DFT results

crystal  functional  remark  result
substitutional defect Al_S in an unsupported 1T-SnS2 sheet one monolayer thick  r²SCAN+rVV10  the same atoms are lower as another defect; a lower bound, as the guest's own compounds aren't counted; not checked against measurements  formation energy when neutral (Sn-rich, with Al from fcc Al) 2.74 eV; formation energy when neutral (S-rich, with Al from fcc Al) 3.43 eV
substitutional OH on the Se site in a freestanding 2H-WSe2 monolayer  r²SCAN+rVV10  not checked against measurements  formation energy when neutral (from O2 gas, H2 gas and solid Se) -0.31 eV